Ga2Li2O3Te (C2, #5)
functional: GGA-PBEsol
Debye characteristic temperature from elastic data: 239.7 K

K2CdSnCl6 (R3)
functional: r²SCAN
Debye characteristic temperature from elastic data: 179.2 K

In3GaP2Sb2 (Amm2, #38)
functional: GGA-PBEsol
Debye characteristic temperature from elastic data: 244.2 K

MgPt3 (I4/mmm, #139)
functional: GGA-PBEsol
Debye characteristic temperature from elastic data: 288.7 K

PtSi2 (Pnnm, #58)
functional: HSE
Debye characteristic temperature from elastic data: 414.7 K

Co5Zr (Cmmm, #65)
functional: MACE-MPA-0 (machine-learned potential)
Debye characteristic temperature from elastic data: 442.2 K

NiPt5Sb (P4/mmm, #123)
functional: PET-OMat-S (machine-learned potential)
Debye characteristic temperature from elastic data: 257.3 K

beta-mercury sulfide (F-43m, #216)
functional: r2SCAN+D3(BJ)
Debye characteristic temperature from elastic data: 155.2 K
measured: HgS (phase not stated): Debye temperature 152 K (calorimetric, extrapolated to 0 K)